First-principles data

| crystal | system | method | remark | result |
|---|---|---|---|---|
| melt-quenched amorphous InGaZnO4 (quench rate 270 K/ps) | Zn atom (bonded to 4 O; 3.71 Å from the defect) at an O vacancy holding two H (charge 0; as two H on metals; the missing O was bonded to 3 Zn; nearest metals Zn at 1.6 Å, Zn at 2.1 Å, Zn at 2.3 Å, Zn at 3.1 Å and In at 3.7 Å) | DFT (r2SCAN) | not checked against measurements; a learned potential made the glass; with the core hole its sign may differ | ΔEB(Zn 1s, initial state) with respect to the pristine-film Zn average 0.14 eV; Zn 1s BE shift (initial state only, same atom, defective minus pristine) 0.18 eV |
| amorphous In-Ga-Zn-O (In:Ga:Zn = 1:3:6) | Zn atom (bonded to 5 O; 3.70 Å from the defect) at interstitial H (charge -1; as a hydroxyl; nearest metals Zn at 2.4 Å, Zn at 2.4 Å, Zn at 2.6 Å, Zn at 2.7 Å and In at 2.7 Å) | DFT (r2SCAN) | not checked against measurements; a learned potential made the glass; it may ionize in a larger cell; metals trap two of the electrons, and in HSE06 such forms are almost never as stable as charge +1; without the cell's charged background, about 0.2 eV higher per unit of positive charge; with the core hole its sign may differ | ΔEB(Zn 1s, initial state) with respect to the pristine-film Zn average -0.07 eV; Zn 1s BE shift (initial state only, same atom, defective minus pristine) 0.02 eV |
| amorphous In-Ga-Zn-O (In:Ga:Zn = 2:1:1) | Zn atom (bonded to 4 O; 2.85 Å from the defect) at interstitial H (charge +1; as a hydroxyl; nearest metals Zn at 2.2 Å, Ga at 2.4 Å, Zn at 2.4 Å, In at 2.6 Å and In at 2.8 Å) | DFT (r2SCAN) | not checked against measurements; a learned potential made the glass; without the cell's charged background, about 0.2 eV higher per unit of positive charge; with the core hole its sign may differ | ΔEB(Zn 1s, initial state) with respect to the pristine-film Zn average 0.35 eV; Zn 1s BE shift (initial state only, same atom, defective minus pristine) 0.19 eV |
| amorphous In-Ga-Zn-O (In:Ga:Zn = 1:1:4) | Zn atom (bonded to 5 O; 3.73 Å from the defect) at an O vacancy holding one H (charge -1; as H on metal; the missing O was bonded to 2 Ga and 1 Zn; nearest metals Ga at 1.8 Å, Zn at 1.9 Å, Ga at 2.7 Å, Ga at 3.1 Å and Ga at 3.4 Å) | DFT (r2SCAN) | not checked against measurements; a learned potential made the glass; it may ionize in a larger cell; metals trap two of the electrons, and in HSE06 such forms are almost never as stable as charge +1; without the cell's charged background, about 0.2 eV higher per unit of positive charge; with the core hole its sign may differ | ΔEB(Zn 1s, initial state) with respect to the pristine-film Zn average -0.01 eV; Zn 1s BE shift (initial state only, same atom, defective minus pristine) -0.11 eV |
| amorphous indium zinc oxide with an atomic In:Zn ratio of 1:3 | Zn atom (neighbours O at 1.93, 1.95 and 2.07 Å; H at 1.77 Å; nearest metal Zn at 2.96 Å; 1.77 Å from the defect) at an O vacancy holding one H (charge +1; as H on metal; the missing O was bonded to 3 In and 1 Zn; nearest metals Zn at 2.0 Å, In at 2.1 Å, In at 2.2 Å, In at 2.7 Å and Zn at 2.8 Å) | DFT (r2SCAN) | not checked against measurements; a learned potential made the glass; without the cell's charged background, about 0.2 eV higher per unit of positive charge; with the core hole its sign may differ | ΔEB(Zn 1s, initial state) with respect to the pristine-film Zn average 0.50 eV; Zn 1s BE shift (initial state only, same atom, defective minus pristine) 0.33 eV |
| amorphous gallium zinc oxide with an atomic Ga:Zn ratio of 1:5 | Zn atom (bonded to 4 O; 2.51 Å from the defect) (the higher in shift of 2 such) at interstitial H (charge -1; as a hydroxyl; nearest metals Zn at 2.5 Å, Zn at 2.5 Å, Zn at 2.6 Å, Zn at 2.6 Å and Zn at 3.1 Å) | DFT (r2SCAN) | not checked against measurements; a learned potential made the glass; metals trap two of the electrons, and in HSE06 such forms are almost never as stable as charge +1; includes a lasting rearrangement of the glass; without the cell's charged background, about 0.2 eV higher per unit of positive charge; with the core hole its sign may differ | ΔEB(Zn 1s, initial state) with respect to the pristine-film Zn average 0.43 eV; Zn 1s BE shift (initial state only, same atom, defective minus pristine) 0.29 eV |
| amorphous gallium zinc oxide with an atomic Ga:Zn ratio of 2:1 | Zn atom (bonded to 4 O; 2.50 Å from the defect) at an O vacancy holding two H (charge +2; as one H on metal and a hydroxyl; the missing O was bonded to 3 Ga; nearest metals Ga at 1.6 Å, Ga at 2.0 Å, Ga at 2.3 Å, Zn at 3.1 Å and Ga at 3.2 Å) | DFT (r2SCAN) | not checked against measurements; a learned potential made the glass; without the cell's charged background, about 0.2 eV higher per unit of positive charge; with the core hole its sign may differ | ΔEB(Zn 1s, initial state) with respect to the pristine-film Zn average 0.82 eV; Zn 1s BE shift (initial state only, same atom, defective minus pristine) 0.92 eV |
| amorphous In-Zn oxide (In:Zn = 2:1) | Zn atom (bonded to 5 O; 3.60 Å from the defect) at interstitial H (charge -1; as a hydroxyl; nearest metals Zn at 2.2 Å, In at 2.6 Å, Zn at 2.9 Å, In at 3.1 Å and In at 3.1 Å) | DFT (r2SCAN) | not checked against measurements; a learned potential made the glass; the structure isn't a minimum in HSE06; it may ionize in a larger cell; metals trap two of the electrons, and in HSE06 such forms are almost never as stable as charge +1; includes a lasting rearrangement of the glass; without the cell's charged background, about 0.2 eV higher per unit of positive charge; with the core hole its sign may differ | ΔEB(Zn 1s, initial state) with respect to the pristine-film Zn average -0.04 eV; Zn 1s BE shift (initial state only, same atom, defective minus pristine) 0.18 eV |
| amorphous In-Ga-Zn oxide (In:Ga:Zn = 5:1:3) | Zn atom (bonded to 5 O; 3.91 Å from the defect) at an O vacancy holding one H (charge +1; as H on metal; the missing O was bonded to 2 In and 2 Zn; nearest metals Zn at 1.7 Å, In at 2.5 Å, In at 2.7 Å, Zn at 2.8 Å and Ga at 3.1 Å) | DFT (r2SCAN) | not checked against measurements; a learned potential made the glass; includes a lasting rearrangement of the glass; without the cell's charged background, about 0.2 eV higher per unit of positive charge; with the core hole its sign may differ | ΔEB(Zn 1s, initial state) with respect to the pristine-film Zn average -0.06 eV; Zn 1s BE shift (initial state only, same atom, defective minus pristine) 0.26 eV |
| amorphous indium zinc oxide with an atomic In:Zn ratio of 1:2 | Zn atom (bonded to 4 O; 3.97 Å from the defect) at interstitial H (charge +1; as a hydroxyl; nearest metals Zn at 2.4 Å, Zn at 2.6 Å, Zn at 2.6 Å, In at 2.7 Å and Zn at 2.8 Å) | DFT (r2SCAN) | not checked against measurements; a learned potential made the glass; without the cell's charged background, about 0.2 eV higher per unit of positive charge; with the core hole its sign may differ | ΔEB(Zn 1s, initial state) with respect to the pristine-film Zn average 0.10 eV; Zn 1s BE shift (initial state only, same atom, defective minus pristine) 0.15 eV |
| amorphous In-Ga-Zn-O (In:Ga:Zn = 1:1:2) | Zn atom (bonded to 5 O; 2.60 Å from the defect) at interstitial H (charge +1; as a hydroxyl; nearest metals Zn at 2.5 Å, Zn at 2.6 Å, Zn at 2.6 Å, Zn at 2.9 Å and Zn at 3.0 Å) | DFT (r2SCAN) | not checked against measurements; a learned potential made the glass; includes a lasting rearrangement of the glass; without the cell's charged background, about 0.2 eV higher per unit of positive charge; with the core hole its sign may differ | ΔEB(Zn 1s, initial state) with respect to the pristine-film Zn average -0.06 eV; Zn 1s BE shift (initial state only, same atom, defective minus pristine) 0.23 eV |
| amorphous In-Zn oxide (In:Zn = 1:5) | Zn atom (bonded to 4 O; 3.46 Å from the defect) at an O vacancy (charge 0; the missing O was bonded to 4 Zn; nearest metals Zn at 1.5 Å, Zn at 1.8 Å, Zn at 2.0 Å, Zn at 2.4 Å and Zn at 3.2 Å) | DFT (r2SCAN) | not checked against measurements; a learned potential made the glass; with the core hole its sign may differ | ΔEB(Zn 1s, initial state) with respect to the pristine-film Zn average 0.42 eV; Zn 1s BE shift (initial state only, same atom, defective minus pristine) 0.01 eV |
| amorphous In-Ga-Zn oxide (In:Ga:Zn = 4:2:3) | Zn atom (bonded to 4 O; 2.61 Å from the defect) at an O vacancy holding two H (charge 0; as two H on metals; the missing O was bonded to 2 In and 2 Ga; nearest metals Ga at 1.7 Å, Ga at 2.2 Å, In at 2.4 Å, In at 2.4 Å and Zn at 3.6 Å) | DFT (r2SCAN) | not checked against measurements; a learned potential made the glass; with the core hole its sign may differ | ΔEB(Zn 1s, initial state) with respect to the pristine-film Zn average 0.32 eV; Zn 1s BE shift (initial state only, same atom, defective minus pristine) -0.03 eV |
| amorphous In-Ga-Zn-O (In:Ga:Zn = 2:1:3) | Zn atom (bonded to 4 O; 2.33 Å from the defect) at interstitial H (charge +1; as a hydroxyl; nearest metals Zn at 2.3 Å, In at 2.3 Å, Zn at 2.4 Å, Ga at 2.7 Å and Zn at 3.0 Å) | DFT (r2SCAN) | not checked against measurements; a learned potential made the glass; without the cell's charged background, about 0.2 eV higher per unit of positive charge; with the core hole its sign may differ | ΔEB(Zn 1s, initial state) with respect to the pristine-film Zn average -0.07 eV; Zn 1s BE shift (initial state only, same atom, defective minus pristine) 0.18 eV |
| amorphous indium zinc oxide with an atomic In:Zn ratio of 1:1 | Zn atom (bonded to 4 O; 3.70 Å from the defect) at an O vacancy holding two H (charge +2; as one H on metal and a hydroxyl; the missing O was bonded to 2 In and 1 Zn; nearest metals Zn at 1.9 Å, In at 2.0 Å, In at 2.3 Å, In at 3.2 Å and In at 3.4 Å) | DFT (r2SCAN) | not checked against measurements; a learned potential made the glass; without the cell's charged background, about 0.2 eV higher per unit of positive charge; with the core hole its sign may differ | ΔEB(Zn 1s, initial state) with respect to the pristine-film Zn average -0.09 eV; Zn 1s BE shift (initial state only, same atom, defective minus pristine) 0.01 eV |
| amorphous In-Ga-Zn-O (In:Ga:Zn = 2:2:1) | Zn atom (neighbours O at 1.95, 1.97, 1.97 and 2.02 Å; nearest metal Ga at 2.94 Å), quenched structure 7, no defects | DFT (r2SCAN) | not checked against measurements; a learned potential made the glass | ΔEB(Zn 1s, initial state) with respect to the pristine-film Zn average -0.04 eV |